PBE+D3(BJ) predicts that zincblende CdSe has a B0 of 51 GPa. Experimentally, CdSe (P63mc) has a bulk modulus of 53 GPa.